Calculated properties

- hexagonal La2O3 [P-3m1, trigonal], La-site Fe (Fe_{La}), charge 0, spin 5/2, about C3v symmetry, nucleus: O with 5 La at 2.41 to 2.82 Å, 3.53 Å from the atom with the most spin, mean of 3 alike: DD-PBE0 on HSE06 geometries isotropic hyperfine parameter a for ¹⁷O -0.06 MHz, anisotropic ¹⁷O hyperfine coupling constant b (A∥ = a + 2b) -0.28 MHz, quadrupolar coupling constant χ of oxygen-17 1.40 MHz, local spin population from Voronoi analysis 0.002 electrons